Calculated properties

Q: What does PET-MAD-S 1.6 (machine-learned potential) give for Hg2 Mg3 Se6 Zn1 (space group No. 156) (remark: without LO-TO splitting)?
A: The highest optical phonon frequency at Γ is 323 cm⁻¹.

Task: estimate the r²SCAN result for O4 Si1 Sn1 (space group No. 82) (at p = 7.5 GPa) (remark: without LO-TO splitting).
Answer: highest optical phonon frequency at Γ 955 cm⁻¹

Q: What does r²SCAN give for Cd3HgSe4 (space group R3m) (on the lattice of Cd3HgS4) (remark: without LO-TO splitting)?
A: The highest optical phonon frequency at Γ is 229 cm⁻¹.

Q: What does PBEsol give for Pb2 Se1 Te1 (space group No. 129) (remark: without LO-TO splitting)?
A: The highest optical phonon frequency at Γ is 121 cm⁻¹.

Task: estimate the HSE12 result for Au1 Lu3 O6 (space group No. 2) (remark: without LO-TO splitting).
Answer: highest optical phonon frequency at Γ 691 cm⁻¹

Q: What does PBEsol give for Ge3 Ir1 La1 (space group No. 107) (remark: without LO-TO splitting)?
A: The highest optical phonon frequency at Γ is 260 cm⁻¹.

Q: What does LDA give for Si-III (at p = 6 GPa) (remark: without LO-TO splitting)?
A: The highest optical phonon frequency at Γ is 513 cm⁻¹.
In experiments on Si (Fd-3m) at ambient pressure, the highest zone-centre phonon is 520 cm⁻¹ (Raman scattering).

Q: What does rVV10 give for Br3 Sn1 Tl1 (space group No. 148) (in the unit cell of TlSnCl3) (remark: without LO-TO splitting)?
A: The highest optical phonon frequency at Γ is 149 cm⁻¹.

Task: estimate the r²SCAN result for wurtzite BeO (space group No. 186) (at p = 2 GPa) (remark: without LO-TO splitting).
Answer: highest optical phonon frequency at Γ 896 cm⁻¹
As measured, BeO (bromellite, P63mc) at ambient pressure has a highest zone-centre phonon of 1097 cm⁻¹ (Raman).

Task: estimate the r²SCAN result for Ba2 Cu1 In1 (space group No. 225) (remark: without LO-TO splitting).
Answer: highest optical phonon frequency at Γ 94 cm⁻¹

Task: estimate the SevenNet-0 (machine-learned potential) result for Hf1 O6 Sr2 Zr1 (space group No. 6) (remark: without LO-TO splitting).
Answer: highest optical phonon frequency at Γ 748 cm⁻¹

Task: estimate the PBEsol result for Ga2 Ir1 La1 Ru1 (space group No. 119) (remark: without LO-TO splitting).
Answer: highest optical phonon frequency at Γ 265 cm⁻¹